Computed values

CH3COH adsorbed on Rh(111) was studied in rev-vdW-DF2, where its shortest bond from adsorbate C to surface Rh equals 1.90 Å, its C-H bond length within the adsorbate equals 1.10 Å, its C-C bond length within the adsorbate equals 1.50 Å, its C-O bond length within the adsorbate equals 1.32 Å and its O-H bond length within the adsorbate equals 1.00 Å.

Within rev-vdW-DF2, CH3N(CH)CH2/RhAl(110) with mixed Al/Rh termination is found to have a shortest bond from adsorbate C to surface Rh of 2.00 Å and a longest C-N bond length within the adsorbate of 1.48 Å.